Calculated properties

| Formula | System | Theory | Remark | Result |
|---|---|---|---|---|
| an extra Ag atom in amorphous TiSi | relaxed from the largest voids, mean over sites | r2SCAN | a learned potential made the glass | net Bader charge on Ag in the relaxed resting position -0.81 e; Bader atomic volume of Ag in the relaxed resting position 18.4 Å³; μ(Ag) at the equilibrium site 0.0 μ_B; separation of the silver atom from its closest neighbor in the relaxed state 2.39 angstrom |
| Rh–Au pair (neutral atoms, isolated) | Rh → Au (at rest), vs. E_lab, classical scattering on the repulsive part of V(r), lowest state found | scalar-relativistic r2SCAN | not checked against measurements | nuclear stopping cross-section εn at an incident energy of 152 eV 364 eV Å²; nuclear stopping cross-section εn at an incident energy of 457 eV 719 eV Å²; nuclear stopping cross-section εn at an incident energy of 1522 eV 1410 eV Å²; nuclear stopping cross-section εn at an incident energy of 4567 eV 2400 eV Å² |
| h-BN-like Al0.67Sc0.33N with 12.5% La substitution on the cation sublattice, layers constrained to be planar | zero pressure, one Al26Sc16La6N48 SQS | r2SCAN+rVV10 | not checked against measurements | energy above the wurtzite phase 131.8 meV per formula unit |
| amorphous Si3N4 with 4.3×10¹⁴ cm⁻² NH2 and 4.3×10¹⁴ cm⁻² NH | reaction [C6H4N3]* + MoCl5 → Cl* + [C6H4N3]MoCl4 at a full inhibitor layer of benzotriazole (bound by benzotriazole + NH2* → C6H4N3* + NH3; 3.4 per nm²), less one molecule per cell,, surface cell area 1.16 nm² | rev-vdW-DF2//r2SCAN+rVV10 | not checked against measurements; its edge-sharing tetrahedra may be unusually reactive; one patch of a glass that a learned potential made; the slab has a lower form | transition-state energy relative to the separated reactants -0.12 eV; Ea from the adsorbed state 0.95 eV; energy change of reaction from isolated reactants to adsorbed products -0.63 eV; reaction energy from the separated reactants to the separated products 0.26 eV |
| amorphous SiO2 with 4.1 OH per nm² | B atom (in BF2; bonded to 2 F, and to O of the surface) of reacted BF3 (split into BF2 (on O) and F (on Si)), coverage 0.69 per nm² | PBEsol ΔSCF on r2SCAN+rVV10 geometries | not checked against measurements; one small patch, and a learned potential made the glass; the surface is metastable, as it has a lower form; other products may be lower | B 1s binding energy shift relative to B bonded to 3 F in gas-phase BF3 -2.29 eV |
| the reaction CH3N(CH3)CHO* → CH3N(CH)CH3* + O* on Cu(111) | - | RPBE//rev-vdW-DF2 | - | apparent activation energy relative to the gas-phase reactant 2.17 eV |
| HCl/α-Al2O3(0001) (clean surface) | coverage 0.73 per nm², reacted: split into Cl (on Al) and H (on O), 1 Cl-H bond opened | RPBE-D3//r2SCAN+rVV10 | not checked against measurements | reactive chemisorption energy, gas-phase reference (negative = exothermic) -2.14 eV |
| displacement of 3 H2O from [Hg(H2O)6]²⁺(aq) by C2O4²⁻(aq) to form [Hg(C2O4)(H2O)3](aq) | ligand, in any protonation state: oxalate | r2SCAN-D4/SMD//B3LYP-D4 with no outer waters | the same calculation in ωB97M-V/SMD missed its lab check; the method's mean absolute error on like measurements is 8.8 log units | log10 of the complex formation constant at 25 °C 14.9 |